Calculated properties

Q: What does r²SCAN give for an O atom (bonded to 1 Ga and 2 Zn; 2.62 Å from the defect) at an O vacancy holding one H (charge +1; as H on metal; the missing O was bonded to 1 Ga and 3 Zn; nearest metals Zn at 1.9 Å, Ga at 2.0 Å, Zn at 2.0 Å, Zn at 2.4 Å and Zn at 3.1 Å) in a-GaZnO (Ga:Zn = 1:5) (remark: such values missed their lab check; a learned potential made the glass)?
A: The ¹⁷O QCC (C_Q) is 5.20 MHz and the ηQ is 0.31.

Task: estimate the GGA-PBEsol result for the band of the La-O stretch of O bonded to La and Mo (mixed with the Mo-O stretch of O bonded to three La and Mo; the higher in wavenumber of 2 such; one mode per cell) at the reacting site after the step MoO2Cl2 → MoO2Cl* + Cl* on pristine hexagonal La2O3(0001) (cell area 1.2 nm²) (remark: such values missed their lab check in r2SCAN+rVV10; the product may have lower forms).
Answer: vibrational frequency in the harmonic approximation 463 cm⁻¹

Task: estimate the r²SCAN result for a F-on-O substitution (F_O) in wurtzite BeO in #186 (overall spin moment 1 μB when the defect charge is -2, 0 μB when it is -3, metastable arrangement when it is -3) (remark: one charge is never the lowest (negative U); such energies were too low in their lab check).
Answer: Franck-Condon photoionization energy for electron release from charge -3 1.99 eV and Eem^vert (h⁺ capture, initial q = -3) 6.56 eV

Q: What does r²SCAN give for an O atom (bonded to 2 In, 1 Ga and 1 Zn; 2.15 Å from the defect) at an O vacancy with one H 6.0 Å away (charge -1; as H on metal; the missing O was bonded to 1 In and 2 Ga; the metals nearest to the vacant site are In at 2.0 Å, Zn at 2.3 Å, Ga at 2.5 Å, Ga at 3.0 Å and In at 3.1 Å) in amorphous In-Ga-Zn-O (In:Ga:Zn = 2:3:1) (remark: not checked against measurements; a learned potential made the glass; it may ionize in a larger cell; metals trap two of the electrons, and in HSE06 such forms are almost never as stable as charge +1; without the cell's charged background, about 0.2 eV higher per unit of positive charge; with the core hole its sign may differ)?
A: The initial-state O 1s core-level binding energy shift relative to the O average in the defect-free film is 0.13 eV and the initial-state chemical shift of the O 1s XPS binding energy from the same atom's defect-free value is 0.68 eV.

Q: What does rev-vdW-DF2 give for the F-transfer step from adsorbed CF2 to the Mo(110) surface, CF2* → CF* + F* (remark: this method missed its lab check; no saddle, as the path falls straight to the products)?
A: The maximum energy along the proposed reaction path, relative to the adsorbed reactant is 0.04 eV.

Task: estimate the HSE06 on r²SCAN geometries result for an O atom (bonded to 3 Ga; 2.08 Å from the defect) at an O vacancy (charge 0; the missing O was bonded to 3 Ga; nearest metals Ga at 1.5 Å, Ga at 1.5 Å, Ga at 2.0 Å, Ga at 3.2 Å and Zn at 3.3 Å) in amorphous Ga-Zn oxide (Ga:Zn = 5:1) (remark: such values missed their lab check; a learned potential made the glass).
Answer: ¹⁷O QCC (C_Q) 2.58 MHz

Q: What does r²SCAN give for a Zn atom (bonded to 5 O; 3.39 Å from the defect) at an O vacancy holding one H (charge -1; as H on metal; the missing O was bonded to 1 In and 3 Zn; nearest metals Zn at 1.9 Å, Zn at 2.0 Å, Zn at 2.1 Å, In at 2.2 Å and Zn at 3.1 Å) in a-InZnO (In:Zn = 1:3) (remark: not checked against measurements; a learned potential made the glass; it may ionize in a larger cell; metals trap two of the electrons, and in HSE06 such forms are almost never as stable as charge +1; without the cell's charged background, about 0.2 eV higher per unit of positive charge; with the core hole its sign may differ)?
A: The initial-state Zn 1s core-level binding energy shift relative to the Zn average in the defect-free film is -0.26 eV and the initial-state chemical shift of the Zn 1s XPS binding energy from the same atom's defect-free value is 0.04 eV.

Q: What does r²SCAN give for wurtzite AlN with Ga on 8.33% of the cation sites and La on 8.33% of the cation sites (stress-free, one quasi-random Al40Ga4La4N48 cell, uniform polarization reversal through the layered hexagonal structure) (remark: the same calculation in r2SCAN+rVV10 missed its lab check; real films switch at far lower fields)?
A: The intrinsic Ec from the steepest slope of the path (forward) is 34.8 MV/cm and the theoretical intrinsic coercivity from the steepest slope of the polarization-reversal path, backward is 34.2 MV/cm.

Task: estimate the PBE0-D3(BJ)/SMD//B3LYP-D4 result for the aqueous cleavage of the Si-Si bond of SiH(OSiH3)(SiH3)-SiH3 (a cluster model of silicon's native oxide) by OH⁻ with N(CH3)4⁺ (with 3 extra water molecules treated explicitly, 1 mol L⁻¹ preassembled etchant, via an associative pathway) (remark: this method missed its lab check; the change with temperature is unreliable; rough, as its top isn't a saddle).
Answer: common logarithm of the transition-state theory (TST) rate per bond per second with 1 molar pre-associated etchant at 80 °C 7.3

Q: What does ωB97M-V/SMD//B3LYP-D4 give for oxalic-acid-induced rupture of the Ta-O linkage in the TaO(OH)2-OTaO(OH)2 cluster (a model of Ta2O5) in aqueous solution (3 additional explicit waters, etchant concentration 1 mol/L, via initial coordination of the entering group to the metal) (remark: this method missed its lab check; the metal has fewer neighbors than in many solids, so may react far more easily than its film; the metal may hold too few waters; ωB97M-V's barriers on metals are below measured ones; forms with a further bridge, which can be much lower, were left out)?
A: The gas-phase electronic term ΔE‡_gas of the Gibbs energy of activation at 25 °C is 82.5 kJ/mol, the continuum solvation contribution to ΔG‡ at 25 °C is -24.3 kJ/mol, the zero-point energy contribution to the Gibbs free energy of activation at 25 °C is 1.7 kJ/mol, the thermal enthalpy term ΔH‡_therm of the Gibbs energy of activation at 25 °C is -2.2 kJ/mol and the −TΔS‡ at 25 °C is 3.6 kJ/mol.

Task: estimate the DD-PBE0 on HSE06 geometries result for a Ni interstitial (Ni_i) in α-Al2O3 (charge +2, spin 1, about S6 symmetry, nucleus: Al with 6 O at 1.81 to 2.08 Å, 2.83 Å from the atom with the most spin, mean of 6 alike).
Answer: Voronoi spin population of the atom -0.001 electrons

Q: What does r²SCAN give for an O atom (bonded to 1 Ga and 2 Zn at 1.80 to 1.99 Å) in amorphous In-Ga-Zn-O (In:Ga:Zn = 1:1:2) (melt-quench model no. 8, without defects) (remark: such values missed their lab check; a learned potential made the glass)?
A: The ¹⁷O QCC (C_Q) is -3.71 MHz and the ηQ is 0.65.

Task: estimate the r²SCAN+rVV10 result for polar orthorhombic (Pca21) HfO2 with Sc on 12.5% of the cation sites and compensating vacancies on 3.12% of the O sites (clamped to the polar phase's (001) plane at 0% biaxial strain, in its own lowest orientation, one quasi-random Hf28Sc4O62 cell).
Answer: V per cation 33.08 Å³ and average in-plane stress (positive = tensile, negative = compressive) 0.0 GPa

Task: estimate the r²SCAN result for the (111) surface of MgAl2O4 in Fd-3m (spinel structure, 18.7 Å slab, relaxed in the 1×1 cell, a corrugated cut whose sides interlock by 0.65 Å, with Mg outermost on one side and O on the other) (remark: may depend on the slab's thickness; on a k-mesh that may miss the band edges).
Answer: calculated slab Eg (incl. surface states) 0.00 eV

Q: What does HSE06 on r²SCAN+rVV10 geometries give for the monoclinic polymorph of Hf0.5Zr0.5O2 (space group P21/c) (εxx = εyy = -2% referred to the polar phase's (011) plane, this phase's own lowest-energy orientation, one SQS realization, Hf16Zr16O64) (remark: not checked against measurements)?
A: The calculated E_gap is 5.62 eV.

Q: What does HSE give for a B–Sc defect pair (B_C–Sc_Si) in 4H-SiC in #186 (4H polytype, charge -1, spin 1/2, on the hexagonal site of C and the quasi-cubic site of Si, about Cs symmetry, nucleus: B with 3 Si at 1.90 to 1.91 Å and 1 Sc at 2.15 Å, part of the defect and with the most spin) (remark: in a test radical the isotropic part was over 25% off the all-electron value)?
A: The ¹¹B isotropic HFCC is 42.5 MHz and the b(¹¹B) (A∥ = a + 2b) is 36.5 MHz.

Q: What does r²SCAN ΔSCF on r²SCAN+rVV10 geometries give for a Cl atom (in Cl4MoO; bonded to Mo, and to Ta of the surface; one of 3 alike) of reacted MoOCl4 (split into Cl4Mo (on N and Ta) and O (on Ta)) on distorted form of the adsorbate-free c-TaN(100) surface (coverage = 0.65/nm2) (remark: its lab check passed, but had no case like this; the thin slab distorts; the surface is metastable, as it has a lower form; the slab is probably too thin, so it may be 0.4 eV off; other products may be lower)?
A: The Cl 2p3/2 core-level binding energy relative to EF (calibrated against one experimental peak) is 199.16 eV.

Task: estimate the PBEsol on r²SCAN+rVV10 geometries result for a polar o-phase (Pca21) Hf0.5Zr0.5O2 (001) film with 6 layers of metal ions and vacuum on both sides (polar axis c, Hf and Zr in alternate planes, 1×2 cell, with 2 × (OH⁻ added on the positive face and H⁺ added on the negative face), doped with 1 La for Hf and 1 F for O per 53 Å² cell, dopants in the outermost cation layer at the polarization's positive face) (remark: the same calculation in r2SCAN+rVV10 missed its lab check; includes a lasting rearrangement of the host with the dopants in the middle; includes a rearrangement of a face with the dopants in the middle).
Answer: energy of segregation from the slab's innermost layers (negative when energetically favourable) -1.333 eV per La

Q: What does r²SCAN give for an In atom (bonded to 4 O; 3.47 Å from the defect) at interstitial H (charge -1; as H on metal; nearest metals In at 1.8 Å, In at 1.8 Å, In at 3.2 Å, In at 3.5 Å and In at 3.6 Å) in a-InZnO (In:Zn = 2:1) (remark: such values missed their lab check, which had only other elements; a learned potential made the glass; usually not the lowest form at this charge; includes a lasting rearrangement of the glass)?
A: The ¹¹⁵In quadrupolar coupling constant C_Q is 237 MHz and the ηQ is 0.62.

Task: estimate the PBEsol (partly with r²SCAN force constants) + T-matrix and Boltzmann transport result for a Cl interstitial (Cl_i) in zinc-blende GaAs (charge state +1, free-carrier scattering neglected, defect concentration 1 × 10²⁰ cm⁻³, T = 300 K, RTA) (remark: the same calculation in r2SCAN missed its lab check on dopants that give free carriers; the defect's scattering is probably a little low; from a small supercell, whose images affect the defect strongly; rough, as an atom is too loosely held to be harmonic).
Answer: cut-off frequency below which phonon modes account for 50% of the lattice heat conduction 1.4 THz and phonon mean-free-path threshold below which 50% of heat conduction occurs 100 nm

Task: estimate the G0W0@ωB97X-D3(BJ)//ωB97X-D3(BJ) result for gaseous GaMe2(NCO) (name: (isocyanato)dimethylgallium).
Answer: binding energy of occupied level 1, counted from the highest, with levels of like energy grouped 10.2 eV

Q: What does HSE06-D3(BJ)//r²SCAN+rVV10 with a CCSD(T) cluster correction give for the etch step (*O)3Si(NH2) + HF(g) + H2O(g) → (*O)2SiF(NH2) + *OH + H2O(g) (HF breaking the Si-O back bond, with H2O as the proton's relay) on α-cristobalite SiO2(101) with 4.9 NH2 per nm² (1.63 nm² surface cell) (remark: r2SCAN+rVV10 missed its lab check on barriers; a lower path may exist; the surface is metastable, as it has a lower form)?
A: The activation energy Ea with respect to the adsorbed reactant state is 1.67 eV, the transition state energy ETS referenced to the free reactants is 0.52 eV and the backward activation energy Ea,b (adsorbed products as reference) is 0.57 eV.

Task: estimate the transition-state theory with Eckart tunneling on r²SCAN-D4//ωB97X-D3(BJ) result for the gas-phase ligand exchange Rh(CH2CHCH2)3 + TiCl4 → Rh(CH2CHCH2)2Cl + Ti(CH2CHCH2)Cl3 (remark: not checked against measurements; part of the path wasn't followed, so the barrier may be higher; a lower saddle may exist).
Answer: log10 k at 100 °C (high-pressure limit, k in cm³ molecule⁻¹ s⁻¹) -25.4, log10 k at 200 °C (high-pressure limit, k in cm³ molecule⁻¹ s⁻¹) -23.4, log10 k at 300 °C (high-pressure limit, k in cm³ molecule⁻¹ s⁻¹) -22.1 and log10 k at 400 °C (high-pressure limit, k in cm³ molecule⁻¹ s⁻¹) -21.2

Task: estimate the r²SCAN+rVV10 result for the band of the W-O stretch of O bonded to Hf and two W (one mode per cell) at the reacting site after the step HfCl4 → HfCl3* + Cl* on W(110)-(2×1)-O surface, 0.5 ML O in threefold hollows (cell area 1.1 nm²) (remark: the product may have lower forms).
Answer: mean internuclear distance r of the bonds taking part in the stretch 2.148 Å and interatomic force constant along the bond axis, from the Cartesian Hessian 5.6 eV/Å²